First-principles data

With HSE06 on r2SCAN geometries, we obtain for AlSb:Si (F-43m, N_Si = 5.4×10²⁰ cm⁻³, 3.12% of Sb sites) (periodic dopant array, charge state q = 0, cell fixed to the undoped r2SCAN+rVV10 lattice, no SOC) (remark: not checked against measurements) an energy difference between the valence band edge and the Fermi level (E_v − E_F) of 0.177 eV and an E_C − E_F of 1.872 eV.